Computed values

Q: What does r2SCAN give for delafossite EuCuO2?
A: The density is 6.27 g/cm3, the decomposition energy ΔEd (compound minus competing phases) is -7 meV atom⁻¹ and the atomisation energy per atom is 5.12 eV per atom.

Q: What does r2SCAN+U give for Sr16Ti9Tc7O48 (Fm-3m, no. 225)?
A: The density is 5.60 g/cm3 and the decomposition energy ΔEd (compound minus competing phases) is 7 meV atom⁻¹.

Q: What does r2SCAN give for AcNbO4 (P2/c, no. 13)?
A: The density is 7.20 g/cm3, the decomposition energy ΔEd (compound minus competing phases) is 23 meV atom⁻¹ and the atomisation energy per atom is 6.95 eV per atom.

Q: What does r2SCAN give for LaNiB (P21/c)?
A: The net magnetic moment μ is 0.0 Bohr magnetons per atom.